DFT results

Calculations on the gas-phase reaction [GaMe2Br]2 → 2 GaMe2Br with PBE0-D3(BJ) yield a dissociation enthalpy at 298 K of 102.3 kJ/mol and a reaction entropy at 298 K and 1 bar of 186 J/(mol K).
With ωB97M-V//PBE0-D3(BJ), we obtain for the gas-phase reaction [Sc(NEtMe)3]2 → 2 Sc(NEtMe)3 (remark: not checked against measurements) a dissociation enthalpy at 298 K of 253.1 kJ/mol, a Gibbs energy of reaction at 298 K and 1 bar of 187 kJ/mol, a Gibbs energy of reaction at 500 K and 1 bar of 140 kJ/mol and a Gibbs energy of reaction at 700 K and 1 bar of 95 kJ/mol.
With PBE0-D3(BJ), we obtain for the gas-phase reaction W2Br10 → 2 WBr5 (remark: not checked against measurements; spin-orbit coupling is treated only roughly; a ground state's spin is unsure) a dissociation enthalpy at 298 K of 65.9 kJ/mol and a reaction entropy at 298 K and 1 bar of 203 J/(mol K).
Calculations on the gas-phase reaction Ti2Cl8 → 2 TiCl4 with CCSD(T)//PBE0-D3(BJ) (remark: not checked against measurements) yield a dissociation enthalpy at 298 K of 11.6 kJ/mol.
With r2SCAN-D4//PBE0-D3(BJ), we obtain for the gas-phase reaction [InHCl2]2 → 2 InHCl2 (remark: not checked against measurements) a dissociation enthalpy at 298 K of 129.8 kJ/mol.
With ωB97M-V//PBE0-D3(BJ), we obtain for the gas-phase reaction [Ge(NEt2)2]2 → 2 Ge(NEt2)2 (remark: not checked against measurements) a dissociation enthalpy at 298 K of 74.7 kJ/mol, a Gibbs energy of reaction at 298 K and 1 bar of 6 kJ/mol, a Gibbs energy of reaction at 500 K and 1 bar of -40 kJ/mol and a Gibbs energy of reaction at 700 K and 1 bar of -85 kJ/mol.
With r2SCAN-D4//PBE0-D3(BJ), we obtain for the gas-phase reaction [BiCl3]2 → 2 BiCl3 (remark: not checked against measurements) a dissociation enthalpy at 298 K of 44.3 kJ/mol.
Calculations on the gas-phase reaction [In(NEtMe)]2 → 2 In(NEtMe) with ωB97M(2)//PBE0-D3(BJ) (remark: not checked against measurements) yield a dissociation enthalpy at 298 K of 118.3 kJ/mol.
Calculations on the gas-phase reaction [Ag(NEt2)]2 → 2 Ag(NEt2) with ωB97M-V//PBE0-D3(BJ) (remark: not checked against measurements) yield a dissociation enthalpy at 298 K of 211.6 kJ/mol, a Gibbs energy of reaction at 298 K and 1 bar of 150 kJ/mol, a Gibbs energy of reaction at 500 K and 1 bar of 106 kJ/mol and a Gibbs energy of reaction at 700 K and 1 bar of 63 kJ/mol.
With ωB97M-V//PBE0-D3(BJ), we obtain for the gas-phase reaction [WF5]2 → 2 WF5 (remark: not checked against measurements; a ground state's spin is unsure) a dissociation enthalpy at 298 K of 147.5 kJ/mol, a Gibbs energy of reaction at 298 K and 1 bar of 83 kJ/mol, a Gibbs energy of reaction at 500 K and 1 bar of 40 kJ/mol and a Gibbs energy of reaction at 700 K and 1 bar of -3 kJ/mol.
Calculations on the gas-phase reaction [AlCl2(OAc)]2 → 2 AlCl2(OAc) with ωB97M(2)//PBE0-D3(BJ) (remark: not checked against measurements) yield a dissociation enthalpy at 298 K of 141.9 kJ/mol.
Calculations on the gas-phase reaction Zr2Br8 → 2 ZrBr4 with optB88-vdW//PBE0-D3(BJ) (remark: not checked against measurements) yield a dissociation enthalpy at 298 K of 24.9 kJ/mol.
Calculations on the gas-phase reaction [Zr(NMe2)4]2 → 2 Zr(NMe2)4 with ωB97M(2)//PBE0-D3(BJ) (remark: not checked against measurements) yield a dissociation enthalpy at 298 K of 86.8 kJ/mol.
Calculations on the gas-phase reaction [GaH3]2 → 2 GaH3 with ωB97M-V//PBE0-D3(BJ) (remark: not checked against measurements) yield a dissociation enthalpy at 298 K of 97.5 kJ/mol, a Gibbs energy of reaction at 298 K and 1 bar of 56 kJ/mol, a Gibbs energy of reaction at 500 K and 1 bar of 28 kJ/mol and a Gibbs energy of reaction at 700 K and 1 bar of 0.0 kJ/mol.
With r2SCAN-D4//PBE0-D3(BJ), we obtain for the gas-phase reaction [CdBr2]2 → 2 CdBr2 (remark: not checked against measurements) a dissociation enthalpy at 298 K of 89.5 kJ/mol.
Calculations on the gas-phase reaction [Y(NEtMe)3]2 → 2 Y(NEtMe)3 with ωB97M-V//PBE0-D3(BJ) (remark: not checked against measurements) yield a dissociation enthalpy at 298 K of 248.0 kJ/mol, a Gibbs energy of reaction at 298 K and 1 bar of 190 kJ/mol, a Gibbs energy of reaction at 500 K and 1 bar of 148 kJ/mol and a Gibbs energy of reaction at 700 K and 1 bar of 106 kJ/mol.